First-principles data

When hexagonal WZnN2 (space group P63mc) is calculated with r²SCAN, harmonic, the lowest optical phonon at Γ (negative if imaginary) by r2SCAN is 50 cm⁻¹, the highest phonon at Γ without the LO shift by r2SCAN is 873 cm⁻¹, the lowest phonon among the waves that double the cell (negative if imaginary) by r2SCAN is 35 cm⁻¹, the most imaginary phonon (negative, or 0 if there is none) by r2SCAN is 0 cm⁻¹, the top of the phonon spectrum by r2SCAN is 873 cm⁻¹ and the mean phonon frequency by r2SCAN is 395 cm⁻¹.